{"compound": "Si vacancy with added 2 H near the interface of nitrided SiO2 on 4H-SiC(11-20)", "system": "interface 1, 2.2 Å inside the 4H-SiC", "method": "r2SCAN meta-GGA", "remark": "one site in one model; one charge is only metastable; a broken-symmetry spin state; the same calculation in HSE06 missed its lab check", "(+1/0) charge transition level above the VBM of 4H-SiC [eV]": -0.05}